Calculations on a sheet of Zr3TaS8 [R-3m] (1 layer) with r²SCAN+D3(BJ)-ATM yield a calculated band gap of 0.00 eV.

With PBEsol, we obtain for Ti3C2As [#194] a density of states within about 0.4 eV of the Fermi level of 0.429 states/eV per atom.

With optPBE-vdW, we obtain for Al substituting for Mg in MgLaNi2P2 [P-3m1] (1 in 4) (remark: doubtful: it includes the strain energy of another functional's geometry) a substitution energy of 0.23 eV.

With HSE06, we obtain for Bi3SbW2O12 [#8] a calculated band gap of 2.78 eV.